Ge3Se4 in P2_12_12_1; r2SCAN+rVV10; net magnetic moment μ: 0.0 μ_B/atom
InMo2N3 in R3m; DFT (r2SCAN); net magnetic moment μ: 0.0 μ_B/atom
VMn3 in Immm; DFT (r2SCAN) (remark: the magnetic order is undecided); net magnetic moment μ: 0.0 μ_B/atom
MnThN3 in Pm-3m; DFT (r2SCAN) (remark: the magnetic order is undecided); net magnetic moment μ: 0.0 μ_B/atom
TiWS4 in Cm; r2SCAN+rVV10 (remark: the magnetic order is undecided); net magnetic moment μ: 0.0 μ_B/atom
MnNiGe in F-43m; DFT (r2SCAN); net magnetic moment μ: 1.1 μ_B/atom
GGG (Gd3Ga5O12) in P-3m1; DFT (r2SCAN); net magnetic moment μ: 0.0 μ_B/atom
alpha-bismuth sesquioxide in P2_1/c; r2SCAN+rVV10; net magnetic moment μ: 0.0 μ_B/atom
AgCu2AsS4 in Pmn2_1; DFT (r2SCAN); net magnetic moment μ: 0.0 μ_B/atom
AuTaO4 in C2/c; DFT (r2SCAN); net magnetic moment μ: 0.0 μ_B/atom
BaLaO2 in P-6m2; DFT (r2SCAN); net magnetic moment μ: 0.0 μ_B/atom
AgGaSn2Bi4 in R3m; r2SCAN+rVV10; net magnetic moment μ: 0.0 μ_B/atom
LaNi2O3(NO2) in P21; r2SCAN+U; net magnetic moment μ: 0.0 μ_B/atom
BaMn2PN in I4mm; DFT (r2SCAN); net magnetic moment μ: 0.0 μ_B/atom
Ag2BiXeF11 in C2/c; r2SCAN+rVV10; net magnetic moment μ: 0.0 μ_B/atom
CrIr in P4/mmm; DFT (r2SCAN); net magnetic moment μ: 0.0 μ_B/atom
Sc2MoN in P-1; DFT (r2SCAN); net magnetic moment μ: 0.0 μ_B/atom
WRe3C4 in P-6m2; DFT (r2SCAN); net magnetic moment μ: 0.0 μ_B/atom
Ag3InHfO5 in Cc; DFT (r2SCAN); net magnetic moment μ: 0.0 μ_B/atom
VZn3 in P4/mmm; DFT (r2SCAN); net magnetic moment μ: 0.0 μ_B/atom
plumbous fluoride (PbF2) in P4_12_12; DFT (r2SCAN); net magnetic moment μ: 0.0 μ_B/atom
HfZnP in C2/c; r2SCAN+rVV10; net magnetic moment μ: 0.0 μ_B/atom
Sc3MgPtP5 in R3m; r2SCAN+rVV10; net magnetic moment μ: 0.0 μ_B/atom
ScHf3N5 in Cmcm; r2SCAN+rVV10; net magnetic moment μ: 0.0 μ_B/atom
MnScThO5 in Pc; r2SCAN+U (remark: the magnetic order is undecided); net magnetic moment μ: 0.0 μ_B/atom
AgSbTe in P-1; r2SCAN+rVV10; net magnetic moment μ: 0.0 μ_B/atom
BaFe4O7 in C2/c; r2SCAN+U; net magnetic moment μ: 0.0 μ_B/atom
WGaSi in C2; DFT (r2SCAN); net magnetic moment μ: 0.0 μ_B/atom
NiBBi in C2/c; r2SCAN+rVV10; net magnetic moment μ: 0.0 μ_B/atom
B2 TiRe; DFT (r2SCAN); net magnetic moment μ: 0.0 μ_B/atom
Al3O4 in C2/c; DFT (r2SCAN); net magnetic moment μ: 0.0 μ_B/atom
SnGe2O5 in P-1; r2SCAN+rVV10; net magnetic moment μ: 0.0 μ_B/atom